{"compound": "reaction Ru(CH2)Cp(CO)2* → RuCp(CO)2* + CH2* on Ru(0001)", "method": "rev-vdW-DF2", "remark": "this method missed its lab check", "activation barrier from the adsorbed reactant [eV]": 0.04}
{"compound": "AlF2(ads) → AlF(ads) + F(ads) on the Mo(110) surface", "method": "optB88-vdW//rev-vdW-DF2", "remark": "the same calculation in rev-vdW-DF2 missed its lab check", "activation barrier from the adsorbed reactant [eV]": 0.51}
{"compound": "AlH2F(ads) → AlHF(ads) + H(ads) on the Rh(111) surface", "method": "r2SCAN+rVV10//rev-vdW-DF2", "remark": "the same calculation in rev-vdW-DF2 missed its lab check; a bond is so stretched that an adsorbate may be little more than its pieces; the slab's lower magnetic state isn't used", "activation barrier from the adsorbed reactant [eV]": 0.04}
{"compound": "surface decomposition of MoI2* to MoI* + I* on the Si termination of tetragonal-phase MoSi2(112)", "method": "rev-vdW-DF2", "remark": "this method missed its lab check", "activation barrier from the adsorbed reactant [eV]": 0.37}
{"compound": "the reaction SiH3Cl* → SiH3* + Cl* on Si-terminated C54-TiSi2(111) precovered with 8.8 Si per nm²", "system": "1.36 nm² cell", "method": "optB88-vdW//rev-vdW-DF2", "remark": "the same calculation in rev-vdW-DF2 missed its lab check on clean surfaces' barriers", "activation barrier from the adsorbed reactant [eV]": 0.69, "reverse activation barrier from the separately adsorbed products [eV]": 1.09, "energy of the transition state relative to the gas-phase reactant [eV]": 0.29}
{"compound": "dissociation of adsorbed cyclo[CH2CH2CH2CH2CH2CH] into cyclo[CH2CH2CH2CH2CHCH]* and H* on Ir(211)", "method": "r2SCAN+rVV10//rev-vdW-DF2", "remark": "the same calculation in rev-vdW-DF2 missed its lab check", "activation barrier from the adsorbed reactant [eV]": 0.18}